originally adsorbate-free Si(100) with buckled dimer rows in p(2×2) order, with 6.8 F nm⁻² added by adsorption, 1.18 nm^2 surface supercell
functional: RPBE//r²SCAN+rVV10
remark: r2SCAN+rVV10 missed its lab check on level shifts
vacuum level offset between the modified and unmodified surfaces (modified minus unmodified), referenced to the bulk-like region of the slab: 1.18 eV

aminated m-HfO2(001) (3.8 μ-NH2/nm², 3.8 μ-OH/nm²) + 7.6 adsorbed HCl/nm², 1.05 nm^2 surface supercell
functional: HSE06//r²SCAN+rVV10
remark: a rebuilt layer, which a real surface needn't reach; the starting surface has a lower form
vacuum level offset between the modified and unmodified surfaces (modified minus unmodified), referenced to the bulk-like region of the slab: 0.52 eV